Formula	Case	Functional	Remark	Result
amorphous mixed oxide of indium, gallium and zinc in the atomic proportions 1:1:2	Ga atom (bonded to 4 O; 3.46 Å from the defect) at interstitial H (charge -1; as a hydroxyl; nearest metals In at 2.5 Å, In at 2.6 Å, Zn at 2.6 Å, Zn at 2.8 Å and In at 2.9 Å)	LAK on r2SCAN geometries	such values missed their lab check; a learned potential made the glass; metals trap two of the electrons, and in HSE06 such forms are almost never as stable as charge +1	⁷¹Ga quadrupole coupling constant (C_Q) 13.1 MHz
amorphous Ga2O3	Ga atom (bonded to 6 O; 3.85 Å from the defect) at an O vacancy holding one H (charge +1; as H on metal; the missing O was bonded to 3 Ga; nearest metals Ga at 1.7 Å, Ga at 2.5 Å, Ga at 2.6 Å, Ga at 3.6 Å and Ga at 3.6 Å)	LAK on r2SCAN geometries	such values missed their lab check; a learned potential made the glass; includes a lasting rearrangement of the glass	⁷¹Ga quadrupole coupling constant (C_Q) -18.9 MHz
amorphous In-Ga-Zn oxide (In:Ga:Zn = 1:3:2)	Ga atom (with a share of the trapped electrons; neighbours O at 1.90, 1.92 and 1.95 Å; nearest metal Ga at 2.40 Å; 1.79 Å from the defect) at an O vacancy holding one H (charge -1; as H on metal; the missing O was bonded to 3 Ga; nearest metals Ga at 1.6 Å, Ga at 1.8 Å, Ga at 2.1 Å, Ga at 3.4 Å and Ga at 3.6 Å)	LAK on r2SCAN geometries	such values missed their lab check; a learned potential made the glass; metals trap two of the electrons, and in HSE06 such forms are almost never as stable as charge +1	⁷¹Ga quadrupole coupling constant (C_Q) -25.1 MHz; asymmetry parameter η of the electric field gradient tensor 0.66
amorphous In-Ga-Zn oxide (In:Ga:Zn = 5:1:3)	Ga atom (bonded to 4 O at 1.82 to 1.89 Å), defect-free, quenched sample 3	r2SCAN with semicore states	such values missed their lab check; a learned potential made the glass	⁷¹Ga quadrupole coupling constant (C_Q) 14.9 MHz
a-InGaZnO₄	Ga atom (bonded to 5 O; 3.82 Å from the defect) at an O vacancy (charge +2; the missing O was bonded to 2 In, 1 Ga and 1 Zn; nearest metals Ga at 2.2 Å, Zn at 2.4 Å, In at 2.4 Å, In at 3.0 Å and Zn at 3.4 Å)	r2SCAN	such values missed their lab check; a learned potential made the glass	⁷¹Ga quadrupole coupling constant (C_Q) 15.7 MHz; asymmetry parameter η of the electric field gradient tensor 0.80
amorphous In-Ga-Zn oxide (In:Ga:Zn = 1:3:6)	Ga atom (bonded to 4 O; 2.82 Å from the defect) at interstitial H (charge -1; as a hydroxyl; nearest metals Zn at 2.5 Å, Zn at 2.6 Å, Zn at 2.7 Å, Ga at 2.8 Å and Ga at 2.8 Å)	LAK on r2SCAN geometries	such values missed their lab check; a learned potential made the glass; metals trap two of the electrons, and in HSE06 such forms are almost never as stable as charge +1	⁷¹Ga quadrupole coupling constant (C_Q) 15.6 MHz
amorphous mixed oxide of indium, gallium and zinc in the atomic proportions 2:3:1	Ga atom (bonded to 4 O; 3.15 Å from the defect) at interstitial H (charge -1; as H on metal; nearest metals Zn at 1.6 Å, Ga at 2.6 Å, Ga at 2.7 Å, Ga at 3.1 Å and Ga at 3.1 Å)	r2SCAN	such values missed their lab check; a learned potential made the glass; usually not the lowest form at this charge	⁷¹Ga quadrupole coupling constant (C_Q) -18.8 MHz; asymmetry parameter η of the electric field gradient tensor 0.19
amorphous In-Ga-Zn oxide (In:Ga:Zn = 1:4:1)	Ga atom (with a share of the trapped electrons; neighbours O at 1.91, 1.99, 2.05 and 2.06 Å; nearest metal Ga at 2.51 Å; 1.42 Å from the defect) at an O vacancy (charge 0; the missing O was bonded to 3 Ga; nearest metals Ga at 1.4 Å, Ga at 1.6 Å, Ga at 2.1 Å, Ga at 2.8 Å and Ga at 3.4 Å)	LAK on r2SCAN geometries	such values missed their lab check; a learned potential made the glass	⁷¹Ga quadrupole coupling constant (C_Q) -12.4 MHz; asymmetry parameter η of the electric field gradient tensor 0.59
amorphous Ga-Zn oxide (Ga:Zn = 5:1)	Ga atom (bonded to 5 O; 3.20 Å from the defect) at interstitial H (charge -1; as H on metal; nearest metals Ga at 1.5 Å, Ga at 1.8 Å, Ga at 3.0 Å, Ga at 3.1 Å and Ga at 3.2 Å)	HSE06 on r2SCAN geometries	such values missed their lab check; a learned potential made the glass; usually not the lowest form at this charge	⁷¹Ga quadrupole coupling constant (C_Q) 16.8 MHz
non-crystalline In-Ga oxide of metal composition In:Ga = 1:1	Ga atom (bonded to 4 O; 3.38 Å from the defect) at an O vacancy holding one H (charge +1; as H on metal; the missing O was bonded to 3 In; nearest metals In at 2.0 Å, In at 2.2 Å, In at 2.5 Å, Ga at 3.4 Å and In at 3.4 Å)	LAK on r2SCAN geometries	such values missed their lab check; a learned potential made the glass	⁷¹Ga quadrupole coupling constant (C_Q) 21.9 MHz
amorphous mixed oxide of indium, gallium and zinc in the atomic proportions 1:2:1	Ga atom (bonded to 5 O at 1.86 to 2.28 Å), melt-quench model no. 1, without defects	HSE06 on r2SCAN geometries	such values missed their lab check; a learned potential made the glass	⁷¹Ga quadrupole coupling constant (C_Q) -13.2 MHz
amorphous mixed oxide of indium, gallium and zinc in the atomic proportions 2:1:1	Ga atom (bonded to 5 O at 1.86 to 2.08 Å), melt-quench model no. 1, without defects	HSE06 on r2SCAN geometries	such values missed their lab check; a learned potential made the glass	⁷¹Ga quadrupole coupling constant (C_Q) 13.6 MHz
amorphous In-Ga-Zn oxide (In:Ga:Zn = 5:1:6)	Ga atom (bonded to 4 O at 1.82 to 1.88 Å), defect-free, quenched sample 4	r2SCAN with semicore states	such values missed their lab check; a learned potential made the glass	⁷¹Ga quadrupole coupling constant (C_Q) 28.2 MHz
amorphous In-Ga oxide (In:Ga = 2:1)	Ga atom (bonded to 5 O; 3.15 Å from the defect) at an O vacancy (charge +2; the missing O was bonded to 3 In and 1 Ga; nearest metals In at 2.1 Å, Ga at 2.1 Å, In at 2.4 Å, In at 2.7 Å and Ga at 3.1 Å)	LAK on r2SCAN geometries	such values missed their lab check; a learned potential made the glass	⁷¹Ga quadrupole coupling constant (C_Q) -22.7 MHz
amorphous mixed oxide of indium, gallium and zinc in the atomic proportions 2:1:2	Ga atom (bonded to 5 O; to 4 O without the defect; 2.46 Å from the defect) at interstitial H (charge +1; as a hydroxyl; nearest metals Ga at 2.3 Å, Zn at 2.4 Å, Ga at 2.5 Å, Ga at 2.9 Å and In at 3.3 Å)	HSE06 on r2SCAN geometries	such values missed their lab check; a learned potential made the glass; includes a lasting rearrangement of the glass	⁷¹Ga quadrupole coupling constant (C_Q) 8.5 MHz
non-crystalline In-Ga oxide of metal composition In:Ga = 3:1	Ga atom (bonded to 4 O; 3.11 Å from the defect) at interstitial H (charge -1; as H on metal; nearest metals In at 1.8 Å, In at 2.0 Å, Ga at 2.8 Å, In at 3.0 Å and Ga at 3.1 Å)	LAK on r2SCAN geometries	such values missed their lab check; a learned potential made the glass; usually not the lowest form at this charge	⁷¹Ga quadrupole coupling constant (C_Q) 17.1 MHz
amorphous In-Ga oxide (In:Ga = 1:5)	Ga atom (bonded to 4 O; 3.87 Å from the defect) at an O vacancy (charge +2; the missing O was bonded to 1 In and 2 Ga; nearest metals Ga at 2.0 Å, In at 2.4 Å, Ga at 2.5 Å, Ga at 3.4 Å and Ga at 3.7 Å)	r2SCAN	such values missed their lab check; a learned potential made the glass; the structure isn't a minimum in HSE06; includes a lasting rearrangement of the glass; the sign means little, as η is near 1	⁷¹Ga quadrupole coupling constant (C_Q) 21.5 MHz; asymmetry parameter η of the electric field gradient tensor 0.92
amorphous mixed oxide of indium, gallium and zinc in the atomic proportions 1:1:4	Ga atom (bonded to 4 O; 2.41 Å from the defect) at interstitial H (charge +1; as a hydroxyl; nearest metals Zn at 2.3 Å, Ga at 2.4 Å, Ga at 2.7 Å, Zn at 2.8 Å and Zn at 3.2 Å)	r2SCAN	such values missed their lab check; a learned potential made the glass; includes a lasting rearrangement of the glass	⁷¹Ga quadrupole coupling constant (C_Q) 10.5 MHz; asymmetry parameter η of the electric field gradient tensor 0.52
amorphous mixed oxide of indium, gallium and zinc in the atomic proportions 3:1:2	Ga atom (bonded to 4 O; 2.71 Å from the defect) at interstitial H (charge -1; as a hydroxyl; nearest metals In at 2.6 Å, In at 2.6 Å, Ga at 2.7 Å, Zn at 2.8 Å and In at 3.1 Å)	LAK on r2SCAN geometries	such values missed their lab check; a learned potential made the glass; it may ionize in a larger cell; metals trap two of the electrons, and in HSE06 such forms are almost never as stable as charge +1	⁷¹Ga quadrupole coupling constant (C_Q) -7.8 MHz
amorphous In-Ga-Zn oxide (In:Ga:Zn = 4:2:3)	Ga atom (bonded to 4 O; 3.83 Å from the defect) at interstitial H (charge +1; as a hydroxyl; nearest metals Zn at 2.5 Å, Zn at 2.5 Å, In at 2.5 Å, Ga at 2.8 Å and Ga at 2.8 Å)	r2SCAN	such values missed their lab check; a learned potential made the glass	⁷¹Ga quadrupole coupling constant (C_Q) 19.2 MHz; asymmetry parameter η of the electric field gradient tensor 0.34
non-crystalline Ga-Zn oxide of metal composition Ga:Zn = 2:1	Ga atom (with a share of the trapped electrons; neighbours O at 1.86, 1.94 and 1.95 Å; nearest metal Ga at 2.53 Å; 1.42 Å from the defect) at an O vacancy holding one H (charge -1; as H on metal; the missing O was bonded to 3 Ga; nearest metals Ga at 1.4 Å, Ga at 1.6 Å, Ga at 2.2 Å, Ga at 3.4 Å and Zn at 3.4 Å)	r2SCAN	such values missed their lab check; a learned potential made the glass; metals trap two of the electrons, and in HSE06 such forms are almost never as stable as charge +1	⁷¹Ga quadrupole coupling constant (C_Q) -23.9 MHz; asymmetry parameter η of the electric field gradient tensor 0.60